Formula  Symmetry  Case  Theory  Remark  Result
gas-phase dissociative electron attachment e⁻ + Ni(CO)2(NMe3) → Ni(CO)2⁻ + NMe3  -  -  PBE0-D3(BJ)//ωB97X-D3(BJ)  not checked against measurements; the double hybrid and the other functionals disagree  thermochemical threshold at 0 K 0.34 eV
reaction RhCp(CO)2* → RhCp(CO)* + CO* on Rh(111) precovered with 1.3 (Cp) per nm²  -  1.57 nm² cell  rev-vdW-DF2  this method missed its lab check on clean surfaces' barriers; the clean surface's value is doubtful  ΔΔE_TS (covered − clean, each vs. gas phase) 0.01 eV
amorphous InGaZnO4  -  O atom (bonded to 2 In and 2 Zn; 3.70 Å from the defect) at interstitial H (charge +1; as a hydroxyl; nearest metals Ga at 2.3 Å, In at 2.6 Å, Ga at 2.6 Å, Zn at 2.7 Å and Ga at 2.9 Å)  r²SCAN  such values missed their lab check; a learned potential made the glass  NQCC C_Q for ¹⁷O -3.21 MHz; ηQ 0.68
gas-phase dissociative ionization e⁻ + InMe3(py) → InMe2(py)⁺ + CH3 + 2 e⁻  -  py: pyridine  PBE0-D3(BJ)//ωB97X-D3(BJ)  not checked against measurements  thermochemical threshold at 0 K 7.41 eV
unsaturated bond on a Si atom bonded to three other Si atoms, close to the interface of Si2N2O on Si(001)  -  1.0 Å into the Si from interface 2, total charge -1, reaction: Si-H → H in one of that atom's back bonds  HISS + transition-state theory with a kT/h prefactor  one path at one site in one model; a carrier stays in the bands, so the reacting atoms have another charge; the same calculation in HSE06 missed its lab check  lg(kf/s⁻¹), ZPE-corrected, at 125 °C -9.7; lg(kf/s⁻¹), ZPE-corrected, at 400 °C -0.2; decadic logarithm of the ZPVE-corrected rate constant of the reverse reaction in s⁻¹ at 125 °C 9.1; decadic logarithm of the ZPVE-corrected rate constant of the reverse reaction in s⁻¹ at 400 °C 10.9
clean W(110) surface  -  reaction [C4H10O3P]H* + Hf(OtBu)4 → [C4H10O3P]Hf(OtBu)3* + tBuOH (Hf(OtBu)4 = tetrakis(tert-butoxo)hafnium) at a full inhibitor layer of butylphosphonic acid (bound by BuPO3H2 → PC4H10O3* + ½ H2; 5.4 per nm²), less one molecule per cell,, 1.48 nm² cell, gas at 10 Pa  transition-state theory on r²SCAN+rVV10  not checked against measurements; a higher saddle may lie on the way; a product has no bond to the surface, and might desorb; an inhibitor lifts off the surface, over an unknown barrier; an unconfirmed saddle; the reference layer relaxed to a lower form; with estimated vibrations  lg(r_net / s⁻¹) per site, competing pathways excluded, T = 150 °C -11.5; lg(r_net / s⁻¹) per site, competing pathways excluded, T = 250 °C -10.8; lg(r_net / s⁻¹) per site, competing pathways excluded, T = 350 °C -10.2
otherwise hydrogen-saturated 2×1 silicon (001) surface  -  band of the umbrella of SiH3 bonded to Ge (one mode per cell) at the reacting site after the step SiH3CH3(g) → SiH3* + CH3* (at the two atoms of one dimer (bare Ge and bare Ge)), 2.4 nm² cell  r²SCAN+rVV10  the product may have lower forms  harmonic normal-mode frequency 856 cm^-1; vibrational wavenumber in the harmonic approximation with hydrogen exchanged for deuterium 634 cm^-1
hydroxylated monoclinic HfO2(001), with 7.6 bridging OH per nm²  -  Cl atom (in Cl4Ta; bonded to Ta; one of 2 alike) of the adsorbed product of the step O-H* + TaCl5 → O-TaCl4* + HCl, coverage 0.95 per nm²  r²SCAN ΔSCF on r²SCAN+rVV10 geometries  its lab check passed, but had no case like this; the product may have lower forms  chlorine 2p3/2 ionisation energy referred to the adsorbate-free surface's vacuum level after calibration against a single measured line 203.81 eV
reaction Ru(C6H6)(chd)* + O* → Ru(cyclo[CH2CHCHCHCHCH])(C6H6)* + OH* on Ru(0001) precovered with 7.5 O per nm²  -  1.59 nm² cell, chd: 1,3-cyclohexadiene  rev-vdW-DF2  this method missed its lab check on clean surfaces' barriers  transition-state energy relative to the separately adsorbed reactants 1.46 eV
one Ir atom on free-standing monolayer 1H-MoS2 with two S vacancies, one in each face and as close as they can be  -  -  rev-vdW-DF2 on r²SCAN+rVV10 geometries  not checked against measurements; leaving the opening costs more  energy barrier for passing through the monolayer from the landing site 1.83 eV
Rh(C2H4)(PF3)2/RhAl(110) with mixed Al/Rh termination  -  -  rev-vdW-DF2  -  q_Bader(ads) -0.85 e; ΔΦ upon adsorption (1 adsorbate per 1.77 nm²) 0.03 eV; highest unscaled harmonic adsorbate frequency ω_max 3132 cm^-1
In-Ga-Zn oxide (amorphous, 1:2:1 metal atomic ratio)  -  Ga atom (bonded to 5 O; 3.95 Å from the defect) at interstitial H (charge +1; as a hydroxyl; nearest metals Zn at 2.4 Å, In at 2.6 Å, In at 2.6 Å, Ga at 2.9 Å and Ga at 3.0 Å)  HSE06 on r²SCAN geometries  such values missed their lab check; a learned potential made the glass  ⁷¹Ga quadrupole coupling constant (C_Q) -29.9 MHz
In-Ga-Zn oxide (amorphous, 5:1:6 metal atomic ratio)  -  O atom (bonded to 3 In and 1 Zn at 2.03 to 2.24 Å), defect-free, quenched sample 3  HSE06 on r²SCAN geometries  such values missed their lab check; a learned potential made the glass  NQCC C_Q for ¹⁷O 0.71 MHz
bare Mo(110)  -  surface Mo atom (bonded to 10 Mo, and to Si of the adsorbate; level with the adsorbate-free surface's top heavy atom; one of 2 alike) beside reacted SiH2 (split into SiH (on Mo) and H (on Mo)), coverage 0.89 per nm²  RPBE ΔSCF on r²SCAN+rVV10 geometries  its lab check passed, but had no case like this; other products may be lower  Fermi-referenced Mo 3d5/2 XPS binding energy calibrated to a single measured peak 227.58 eV; Mo 3d5/2 CLS relative to the substrate component -0.31 eV
oxygen-vacancy–sulfur complex near the interface of an amorphous Al2O3 film on amorphous In3GaZn2O8  -  0.4 Å into the amorphous Al2O3 from interface 1  HISS  one site in one model; a metastable level in HSE06; the same calculation in HSE06 missed its lab check  ε(+3/+2) − E_VBM, a-In3GaZn2O8 1.48 eV; ε(+2/+1) − E_VBM, a-In3GaZn2O8 2.62 eV; ε(+1/0) − E_VBM, a-In3GaZn2O8 1.86 eV
reaction Ni(iPr-dad)2(g) + 1/2 Si2Cl6(g) + 3/2 H2(g) → NiSi(s) + 4 CH3C(CH2)NH2(g) + 2 C2H2(g) + 3 HCl(g)  -  iPr-dad: 1,4-diisopropyl-1,4-diazabutadiene  optB88-vdW//rev-vdW-DF2  this method missed its lab check, putting depositions too far uphill  ΔE_elec of reaction 7.75 eV; Gibbs reaction energy at 200 °C, all gases at 1 bar each 2.26 eV; Gibbs reaction energy at 300 °C, all gases at 1 bar each 1.19 eV; Gibbs reaction energy at 400 °C, all gases at 1 bar each 0.13 eV
first transition state in the aqueous cleavage of the Si-As bond of SiH2(OH)-AsH2 (a cluster model of arsenic-doped silicon) by F⁻  -  3 further explicit waters, etchant at 1 mol/L, associative path; at this point: Si-F forms  B3LYP-D4/C-PCM  -  interatomic distance r(Si-As) for the bond to the departing group 2.386 Å; magnitude of the imaginary vibrational frequency 100 cm^-1; forming Si–F bond distance 2.234 Å; angle between the incoming and leaving groups at the reaction center 80 °
amorphous Ga-Zn-O with Ga:Zn = 1:1  -  Zn atom (neighbours O at 1.95, 1.97, 1.98 and 2.00 Å; nearest metal Zn at 2.72 Å; 4.87 Å from the defect) at an O vacancy holding one H (charge 0; as H on metal; the missing O was bonded to 2 Ga and 2 Zn; nearest metals Ga at 1.8 Å, Ga at 1.8 Å, Zn at 2.3 Å, Zn at 2.3 Å and Zn at 3.5 Å)  LAK on r²SCAN geometries  not checked against measurements; a learned potential made the glass; the isotropic part lacks core polarization; this form is never the stable one in HSE06  isotropic part of the ⁶⁷Zn hyperfine interaction 15.6 MHz; principal value of A(⁶⁷Zn) with the smallest magnitude 14.8 MHz; intermediate-magnitude ⁶⁷Zn A-tensor principal component 15.0 MHz; largest-magnitude principal value of the ⁶⁷Zn hyperfine tensor 16.8 MHz
In-Ga-Zn oxide (amorphous, 3:1:2 metal atomic ratio)  -  O atom (bonded to 3 In and 1 Zn at 2.08 to 2.26 Å), defect-free, quenched sample 3  r²SCAN  such values missed their lab check; a learned potential made the glass  NQCC C_Q for ¹⁷O -2.75 MHz; ηQ 0.74
a free-standing (101) film of 3 cation layers cut from tetragonal (P42/nmc) Hf0.5Zr0.5O2  -  indexed on a 3.6 × 3.6 × 5.2 Å cell, Hf and Zr in alternate planes, with 4 H2O taken up on each face per 45 Å² cell  r²SCAN+rVV10  not checked against measurements; it may have no barrier to the lower form; sensitive to the arrangement of H; only metastable  magnitude of the vacuum-level offset between the two faces 0.03 eV; ionization energy shift with respect to the bare film (referenced to the bulk band edge, average of both faces) -1.81 eV
Cl⁻ production by DEA to gas-phase SiHClBrI with SiHBrI as the neutral fragment  -  -  PBE0-D3(BJ)//ωB97X-D3(BJ)  not checked against measurements  thermochemical threshold at 0 K 0.91 eV
WN(0001)/w-Al0.67Sc0.33N(0001)/WN(0001) junction in short circuit with W termination of both electrodes  -  8 cation planes thick, ordered alloy with zigzag chains of the rarer cation, NiAs-type WN strained to fit the film, abrupt single-domain model  PBEsol on r²SCAN+rVV10 geometries  the same calculation in r2SCAN+rVV10 missed its lab check; includes any change in the interface's bonding  n-type SBH difference between polarization states (away from minus toward the electrode) -0.84 eV
α-aluminum(III) oxide  -  vacancy on the O sublattice adjacent to the H interstitial, charge +1, atom: Al with 5 O at 1.84 to 1.95 Å and 1 H at 1.91 Å, 1.9 Å from the defect  r²SCAN ΔSCF  such values missed their lab check, which had only other elements; the H fills the vacancy  ΔEB(Al 2p) relative to the perfect crystal 0.52 eV; initial-state Al 2p binding-energy shift with respect to the pristine crystal 0.65 eV; final-state term of the Al 2p CLS (referenced to the defect-free bulk) -0.13 eV
gaseous ClF3⁺  -  doublet, cation of: chlorine trifluoride  ωB97X-D3(BJ)  -  zero-point energy EZP 0.211 eV
isolated slab with 5 metal-atom layers built from bulk P42/nmc ZrO2 in the (101) orientation  -  indexed on a 3.6 × 3.6 × 5.2 Å cell, with 3 H2O taken up on each face per 45 Å² cell  r²SCAN on r²SCAN+rVV10 geometries  the same calculation in r2SCAN+rVV10 missed its lab check  specific surface energy (mean of both faces, relative to the crystal and free H2O at 0 K) -0.05 J/m²; energy of adsorption on the initially bare film, per H2O (negative when energetically favoured) -1.216 eV
the gas-phase reaction MoF3Cl2 → MoF3Cl + Cl  -  -  CCSD(T)//PBE0-D3(BJ)  -  bond dissociation energy at 298 K (as an enthalpy) 231.7 kJ mol⁻¹
trigonal tantalum heminitride  P-31m, trigonal  Cu incorporated on the N sublattice, the lowest of the inequivalent sites  r²SCAN  -  Cu Bader charge -1.51 e; Cu magnetic moment 0.0 μB; relaxation volume ΔV_rel 12.9 Å^3; shortest Cu-Ta interatomic distance 2.36 Å
NF3 on θ-TaN(0001), clean Ta-terminated slab  -  coverage 1.12 per nm², intact  r²SCAN+rVV10  this method missed its lab check; the surface is metastable, as it has a lower form; at best metastable, as a reacted form is lower in r2SCAN+rVV10  E_ads (negative for stable adsorption) -0.55 eV
isolated neutral K–Y diatomic system  -  lowest electronic state found  scalar-relativistic r²SCAN  -  energy of the next electron configuration found above the lowest at 1.2 Å separation 0.44 eV; energy of the next electron configuration found above the lowest at 1.3 Å separation 0.16 eV; energy of the next electron configuration found above the lowest at 1.4 Å separation 0.01 eV; energy of the next electron configuration found above the lowest at 1.5 Å separation 0.20 eV; energy of the next electron configuration found above the lowest at 1.6 Å separation 0.01 eV; energy of the next electron configuration found above the lowest at 1.8 Å separation 0.11 eV
gaseous ZnO  -  name: zinc monoxide  PBE0-D3(BJ)//ωB97X-D3(BJ)  not checked against measurements; the neutral has a lower form  adiabatic ionisation energy 8.94 eV; electron affinity (vertical) 2.12 eV
an isolated pair of neutral Be and Al atoms  -  lowest electronic state found, relative to the separate atoms  scalar-relativistic Hartree-Fock  not checked against measurements  interaction potential at an internuclear distance of 0.05 Å 10735.5 eV; interaction potential at an internuclear distance of 0.07 Å 6878.3 eV; interaction potential at an internuclear distance of 0.1 Å 4117.1 eV; interaction potential at an internuclear distance of 0.125 Å 2899.0 eV; interaction potential at an internuclear distance of 0.15 Å 2136.7 eV; interaction potential at an internuclear distance of 0.2 Å 1285.7 eV
gaseous IrF2⁺  -  quintet, cation of: iridium difluoride  PBE0-D3(BJ)//ωB97X-D3(BJ)  the triplet is spin-contaminated, so the true gap may differ much  triplet energy relative to the quintet (without ZPE) 0.38 eV